Calculated properties

Si_i near the SiO2/Si3N4 interface, 2.4 Å into the amorphous Si3N4 from interface 1, bonded to 2 N + 1 O + 1 Si at charge +2, bonded to 2 N + 1 Si at charge -2 by r2SCAN (remark: one site in one model; a metastable level in HSE06; the glass itself may hold the carrier; includes a wider rearrangement of the stack; the defect moves or rebonds away from this site; its depth differs with its charge; the same calculation in HSE06 missed its lab check) -> E(-1/-2) − EV, with EV of amorphous Si3N4 2.69 eV